DFT results

crystal & symmetry & system & theory & result \\
\hline
LiCa2NS & P4/mmm, No. 123 & - & PET-MAD-S 1.6+D3(BJ) (machine-learned potential) & lowest optical-branch frequency at the BZ center (negative for an imaginary mode) 87.87 cm⁻¹ \\
YScIn2N4 & C2/m & -2.4% biaxial strain in the (001) plane & r2SCAN+rVV10 & computed band-gap energy 2.4 eV \\
lithium strontium silver antimonide (LiSr2AgSb2) & P-6m2, No. 187 & - & r2SCAN+D4 & direction-averaged hole mass m_h (harmonic mean) 0.125 m_e \\
In5NP4 & R3m, No. 160 & - & r2SCAN meta-GGA & average volume per atom 24 Å³ per atom \\
Sc-Fe-Rh compound Sc3FeRh2 & P4/mmm, No. 123 & - & TM & net magnetization 0.0 μB per atom \\
InSbSe4 & C2/m, No. 12 & - & DFT (PBEsol) & average volume per atom 24 Å³ per atom \\
potassium sodium scandium selenide (KNa2Sc3Se6) & Cm, No. 8 & - & DFT-LDA & average volume per atom 23 Å³ per atom \\
Co-Pt-Cu compound Co5PtCu6 & P-62m, No. 189 & - & MACE-MPA-0 (machine-learned potential) & Voigt–Reuss–Hill shear modulus 70.84 GPa; Young's modulus (Voigt–Reuss–Hill average) 187.4 GPa; highest Γ-point phonon frequency of the simulation cell 242.9 cm⁻¹; ΔH_mix relative to CoCu (P63/mmc) and PtCu (P63/mmc) -0.841 meV/atom; Voigt-Reuss-Hill Poisson ratio ν_VRH 0.323; polycrystalline longitudinal elastic wave velocity v_l 5.178 km/s \\